| formula | case | functional | remark | minimum energy thermochemically required for the reaction at 0 K [eV] |
|---|---|---|---|---|
| the gas-phase dissociative ionization e⁻ + ZnMe(CH2SiMe3) → Zn(CH2SiMe3) + CH3⁺ + 2 e⁻ | - | ωB97M-V//ωB97X-D3(BJ) | not checked against measurements | 12.90 |
| reaction WHF4(g) + e⁻ → WHF3(g) + F⁻(g) | - | PBE0-D3(BJ)//ωB97X-D3(BJ) | not checked against measurements | 1.60 |
| gas-phase DEA reaction NHCl2 + e⁻ → NHCl⁻ + Cl | - | B2GP-PLYP-D3(BJ)//ωB97X-D3(BJ) | not checked against measurements | 0.70 |
| gas-phase dissociative electron capture by CF3NF2 producing the rearrangement ion [NF2CF2]⁻ and a free F atom | parent molecule: pentafluoromethylamine | PBE0-D3(BJ)//ωB97X-D3(BJ) | not checked against measurements | 0.13 |
| electron-impact ion-pair formation from gas-phase InH(OH)2 yielding InH(OH)⁺ and OH⁻ | - | PBE0-D3(BJ)//ωB97X-D3(BJ) | not checked against measurements | 9.13 |
| the gas-phase dissociative electron attachment e⁻ + FeOBr → FeO + Br⁻ | - | B2GP-PLYP-D3(BJ)//ωB97X-D3(BJ) | not checked against measurements; the double hybrid and the other functionals disagree | 0.88 |
| non-resonant production of the fragment ion pair W⁺ + NO⁻ by electron impact on gaseous W(NO) | - | B2GP-PLYP-D3(BJ)//ωB97X-D3(BJ) | not checked against measurements; a ground state's spin is unsure | 10.37 |
| gas-phase ion-pair production with cation rearrangement (e⁻ + (CF3CO)2O → CF3C(O)OC(O)CF2⁺ + F⁻ + e⁻) | parent molecule: trifluoroacetic anhydride | r2SCAN-D4//ωB97X-D3(BJ) | not checked against measurements | 9.59 |
| gas-phase dissociative ionization e⁻ + MoCpMe2 → MoCpMe + CH3⁺ + 2 e⁻ | - | B2GP-PLYP-D3(BJ)//ωB97X-D3(BJ) | not checked against measurements; a ground state's spin is unsure | 12.01 |
| gas-phase DEA reaction SiF2Br2 + e⁻ → SiF2Br⁻ + Br | - | CCSD(T)//ωB97X-D3(BJ) | not checked against measurements | 1.33 |
| the gas-phase dissociative electron attachment e⁻ + MoO(NH2)2 → MoO(NH2) + NH2⁻ | - | ωB97M-V//ωB97X-D3(BJ) | not checked against measurements; a ground state's spin is unsure | 3.03 |
| the gas-phase ion-pair formation e⁻ + ScCl3(C2H4) → ScCl2(C2H4)⁺ + Cl⁻ + e⁻ | - | PBE0-D3(BJ)//ωB97X-D3(BJ) | not checked against measurements | 8.05 |